When the reaction H* + H* → H2(g) (recombinative desorption) at neighbouring atoms of two dimers in one row (Si-H and Si-H) on otherwise clean pseudomorphic Si₀.₇₅Ge₀.₂₅(001)-2×1 on Si (−1.0% in-plane strain) (surface supercell of 2.36 nm²) is calculated with r2SCAN+rVV10 (remark: not checked against measurements; one random arrangement of the alloy), the reaction energy including product desorption is 1.78 eV, the E_rxn, adsorbed final state, no desorption is 1.71 eV and the E_des of the gaseous product is 0.07 eV. We ran rev-vdW-DF2 on the reaction Ta(CH3)3Cl2* + Al* → Ta(CH3)3Cl* + AlCl* on Al-terminated Al3Ta(110) (remark: this method puts whole depositions too far uphill; an adsorbed state has a lower form, perhaps behind a barrier) and found that its reaction energy relative to isolated adsorbed species, without coadsorbate interactions is -1.54 eV. We ran RPBE//rev-vdW-DF2 on the reaction PtF6* + Si* → PtF5* + SiF* on Si-terminated PtSi(011) (axes b < a < c) (remark: this method puts whole depositions too far uphill) and found that its reaction energy relative to isolated adsorbed species, without coadsorbate interactions is -1.92 eV. We ran rev-vdW-DF2 on BH₂Cl* → BHCl* + H* on Ni(111) (remark: not checked against measurements) and found that its reaction energy relative to isolated adsorbed species, without coadsorbate interactions is -0.27 eV. When the reaction Ga-O + H2 → Ga-H + H-O of one molecule with one Ga-O bond in InGaZnO₄ in non-crystalline form (single site picked for low TS energy, d(Ga–O) = 1.89 Å, attacked Ga coordination 5 O, leaving O coordination 2 Ga + 1 Zn, angles to the bond at that O = 96°, 149°) is calculated with rev-vdW-DF2 on r2SCAN+rVV10 geometries (remark: the same calculation in r2SCAN+rVV10 missed its lab check on reaction energies; a learned potential made the glass; other bonds change too; the search is unsure in glasses with a metal; reducing the cations instead may be far more favourable; the attacked bond doesn't fully break), the reaction energy relative to the gas-phase molecule and the pristine glass (negative = exothermic) is 0.08 eV. We ran rev-vdW-DF2 on Ti(N(CH₃)₂)2Cl₂* + Al(CH₃)₃* → Ti(N(CH₃)₂)2Cl* + Al(CH₃)₃Cl* on the Al-terminated γ-TiAl(110) surface (remark: this method puts whole depositions too far uphill) and found that its reaction energy relative to isolated adsorbed species, without coadsorbate interactions is 0.48 eV. We ran rev-vdW-DF2 on r2SCAN+rVV10 geometries on the reaction Zr-O + H2O → Zr-OH + H-O of one molecule with one Zr-O bond in ZrO₂ in non-crystalline form (one site picked for a low-lying product, d(Zr–O) = 1.96 Å, ∠Zr–O–Zr = 146°, attacked Zr bound to 6 O, leaving O to 2 Zr) (remark: the same calculation in r2SCAN+rVV10 missed its lab check on reaction energies; a learned potential made the glass; other bonds change too; the search is unsure in glasses with a metal; the attacked bond doesn't fully break) and found that its reaction energy relative to the gas-phase molecule and the pristine glass (negative = exothermic) is -1.05 eV. We ran HSE06-D3(BJ)//r2SCAN+rVV10 with a ωB97M-V cluster correction on the reaction C (second layer) + Si (top layer) → C (top layer) + Si (second layer) (direct exchange between the top two layers; the two bonded atoms swap places directly, with no adatom or vacancy to help) on Si(001) surface with a 2×1 surface unit cell and H termination (surface supercell of 2.36 nm²) (remark: not checked against measurements) and found that its reaction energy (ΔE_rxn) is -0.38 eV. When the reaction Hf-N + HF → Hf-F + H-N of one molecule with one Hf-N bond in Hf₂Si₂O₅N₂ in non-crystalline form (single site chosen for a low-energy transition state: bond length 2.21 Å, Hf under attack with 3 O and 4 N neighbors, departing N with 2 Si and 2 Hf neighbors and angles to the bond of 94°, 94° and 142°) is calculated with r2SCAN on r2SCAN+rVV10 geometries (remark: the same calculation in r2SCAN+rVV10 missed its lab check on reaction energies; a learned potential made the glass; other bonds change too; the search is unsure in glasses with a metal; the molecule splits at another bond first; the attacked bond doesn't fully break), the reaction energy relative to the gas-phase molecule and the pristine glass (negative = exothermic) is -1.24 eV. When the reaction CH₂CCH* → CH₂* + CHC* on Si-terminated MnP-type RhSi(011) (axes b < a < c) is calculated with r2SCAN+rVV10//rev-vdW-DF2 (remark: not checked against measurements), the reaction energy relative to isolated adsorbed species, without coadsorbate interactions is 0.66 eV. When the etch step (*N)HfF3 + HF(g) → *NH + HfF4(g) (HF breaking the last Hf-N back bond; once the site has reacted with 2 HF; Hf in place of the reacting Si atom; the site also has a dative bond to *NH2) on β-Si₃N₄(0001) with a mixed termination of 6.0 NH₂ nm⁻² and 6.0 NH nm⁻² (in-plane cell area of 1.50 nm²) is calculated with r2SCAN+rVV10 (remark: not checked against measurements), the reaction energy from separated reactants to separated products is 0.54 eV. When the reaction O-H* + Sn(NMe2)4 → O-Sn(NMe2)3* + HNMe2 (first ligand exchange) on hydroxylated rutile SnO₂ (110) surface with terminal and bridging OH densities of 4.7 and 4.7 nm⁻² respectively (surface supercell of 1.29 nm²) is calculated with rev-vdW-DF2//r2SCAN+rVV10 (remark: not checked against measurements; charge probably enters the slab's conduction band, so it's sensitive to the k-mesh and method; sensitive to the slab's thickness), the reaction energy ΔE, separated reactants → separated products, at the most favorable site found is -1.05 eV. When *CH₂C(O)CHC(CH₂)O → *CH₂C(O)CHC(CH)O + *H on CO*-precovered Ru(0001), 3.9 CO* nm⁻² (A = 1.02 nm²) is calculated with rev-vdW-DF2 (remark: not checked against measurements), the reaction energy relative to isolated adsorbed species, without coadsorbate interactions is 0.49 eV. We ran r2SCAN+rVV10//rev-vdW-DF2 on the reaction of adsorbed SiH₄ with adsorbed Cl to form adsorbed SiH₃ and adsorbed HCl on the Si-terminated (111) surface of TiSi₂ in the C54 structure (remark: not checked against measurements; a pose with a barely broken bond is lower) and found that its reaction energy relative to isolated adsorbed species, without coadsorbate interactions is 0.59 eV. When the surface reaction H₂* + F* → HF* + H* on the Al-terminated Al₃Ti(110) surface is calculated with RPBE//rev-vdW-DF2 (remark: not checked against measurements), the reaction energy relative to isolated adsorbed species, without coadsorbate interactions is 1.11 eV. We ran r2SCAN+rVV10//rev-vdW-DF2 on the reaction NH* → H* + N* on Si-terminated NiSi2(111) (remark: not checked against measurements) and found that its reaction energy relative to isolated adsorbed species, without coadsorbate interactions is 0.76 eV. We ran rev-vdW-DF2//r2SCAN+rVV10 on the etch step (*Si)2SiF2 + H(g) → (*Si)SiHF2 + *Si• (H• breaking the Si-Si back bond; once the site has reacted with 1 F2) on (2×1)-reconstructed Si(100) carrying one F on every dimer atom (cell area 1.18 nm²) (remark: not checked against measurements) and found that its ΔE_rxn (separated reactants → product) is -1.37 eV. When the reaction SiBr2N(CH3)2* → N(CH3)2* + SiBr2* on Si-terminated Mo3Si(110) is calculated with rev-vdW-DF2 (remark: not checked against measurements), the reaction energy relative to isolated adsorbed species, without coadsorbate interactions is 0.30 eV. When the reaction Rh(MeCp)* → Rh(cyclo[C(CH2)CHCHCHCH])* + H* on Rh(111) is calculated with RPBE//rev-vdW-DF2 (remark: this method puts whole depositions too far uphill), the reaction energy relative to isolated adsorbed species, without coadsorbate interactions is 0.61 eV. When H abstraction from adsorbed cyclo[C(CH₂CH₃)(SiH₃)CHCHCHCH] giving adsorbed cyclo[C(CH₂CH₃)(SiH₂)CHCHCHCH] and adsorbed H on Ru/Si-terminated CsCl-type RuSi(110) is calculated with optB88-vdW//rev-vdW-DF2 (remark: not checked against measurements), the reaction energy relative to isolated adsorbed species, without coadsorbate interactions is -0.04 eV. When the reaction triazole → C2H2N3* + H* (by N-H scission, opening one of the surface's Si-O bonds; triazole = 1,2,4-triazole) on amorphous SiO₂ surface bearing 4.1 OH groups per nm² (supercell area of 1.45 nm²) is calculated with ωB97M-V//r2SCAN+rVV10 (remark: not checked against measurements; one patch of a glass that a learned potential made; the slab has a lower form), the adsorbed-product state energy with respect to the isolated reactants is -0.07 eV. When the reaction cyclo[CCHCHCHCH]* → CHCHCHCCH* on Hf/N-terminated HfN(100) is calculated with r2SCAN+rVV10//rev-vdW-DF2 (remark: not checked against measurements; the program warned about an electronic state), the reaction energy relative to isolated adsorbed species, without coadsorbate interactions is 1.18 eV. We ran optB88-vdW//rev-vdW-DF2 on the reaction Ti(CH3CH(CH3)O)(CH3C(CH3)O)* → Ti(CH3CH(CH3)O)* + CH3C(CH3)O* on N/Ti-terminated TiN(100) (remark: this method puts whole depositions too far uphill) and found that its reaction energy relative to isolated adsorbed species, without coadsorbate interactions is 2.03 eV. We ran rev-vdW-DF2 on the reaction acac* + O* → CH3C(O)CHC(CH2)O* + OH* on Cu(111) (acac: acetylacetonate) (remark: not checked against measurements) and found that its reaction energy relative to isolated adsorbed species, without coadsorbate interactions is -0.13 eV. We ran optB88-vdW//rev-vdW-DF2 on the reaction Mo(C6H6)* + O* → Mo(cyclo[CCHCHCHCHCH])* + OH* on Mo(321) (remark: this method puts whole depositions too far uphill) and found that its reaction energy relative to isolated adsorbed species, without coadsorbate interactions is 0.40 eV. When the reaction MoCl5 → MoCl4* + Cl* at a full inhibitor layer of butanethiol (bound by BuSH + OH* → C4H9S* + H2O; 4.1 per nm²) on amorphous MoO₃, OH coverage 4.1 nm⁻² (native MoOx model) (supercell area of 1.46 nm²) is calculated with rev-vdW-DF2//r2SCAN+rVV10 (remark: not checked against measurements; a product has no bond to the surface, and might desorb; a surface atom is drawn up, over an unknown barrier; includes a rearrangement of the surface; may be too low, as electrons probably enter the slab's coarsely sampled conduction band; one patch of a glass that a learned potential made; other bonds change too), the adsorbed-product state energy with respect to the isolated reactants is -0.75 eV. We ran rev-vdW-DF2//r2SCAN+rVV10 on the ligand transfer F* + BBr3 → Br* + BFBr2, which hands Br to a top Al atom (originally bonded to 3 O and 3 F) on fluorine-passivated α-Al₂O₃(0001) with 15.3 fluorine atoms per nm² (cell area 1.37 nm²) (remark: not checked against measurements; a surface atom is also pulled from its site) and found that its E(adsorbed products) − E(separated reactants) is 1.52 eV. When the reaction SiH3Cl* → SiH2Cl* + H* on Ni/Si-terminated NiSi(111) precovered with 2.6 Si per nm² (1.16 nm² cell) is calculated with RPBE//rev-vdW-DF2 (remark: not checked against measurements), the reaction energy relative to isolated adsorbed species, without coadsorbate interactions is -0.70 eV. When the reaction [C6H6N]* + HfCl4 → Cl* + [C6H6N]HfCl3 at a full inhibitor layer of aniline (bound by aniline → C6H6N* + ½ H2; 4.3 per nm²), less one molecule per cell, on clean NiAl(110) (supercell area of 0.92 nm²) is calculated with optB88-vdW//r2SCAN+rVV10 (remark: not checked against measurements), the adsorbed-product state energy with respect to the isolated reactants is -1.05 eV and the reaction energy from the separated reactants to the separated products is 0.28 eV. We ran rev-vdW-DF2 on r2SCAN+rVV10 geometries on the reaction Si-CH3 + H2S → Si-SH + CH4 of one molecule with one Si-CH3 bond in Si₃₆N₂₂C₂₈H₅₄ model of a-SiCN:H at 39 at% H (single site chosen for a low-energy transition state: bond length 1.88 Å, Si under attack with 1 N and 3 C neighbors, departing C with 3 H and 1 Si neighbors and angles to the bond of 106°, 112° and 116°) (remark: the same calculation in r2SCAN+rVV10 missed its lab check on reaction energies; the glass is a bond-switching model) and found that its ΔE_rxn (vs. free molecule + empty glass, by-product removed to the gas phase, negative = favourable) is -0.85 eV. We ran r2SCAN+rVV10 on the reaction Si-F + H2 → Si-H + HF of one molecule with one Si-F bond in FSG (SiOF) with 7 at.% F (modeled as Si₃₆F₈O₆₈) (local geometry of one 1.59 Å bond selected for an energetically low transition state: target Si 1.59 Å from its F and 1.60, 1.60 and 1.62 Å from its three O, outgoing F linked to 1 Si) (remark: this method missed its lab check on reaction energies; the glass is a bond-switching model) and found that its ΔE_rxn (vs. free molecule + empty glass, by-product removed to the gas phase, negative = favourable) is 1.50 eV. When CH₃OH* dissociation to CH₂OH* + H* on Ni-terminated δ-Ni₂Si(100) (cell axes ordered b < a < c) is calculated with RPBE//rev-vdW-DF2 (remark: not checked against measurements), the reaction energy relative to isolated adsorbed species, without coadsorbate interactions is 0.65 eV.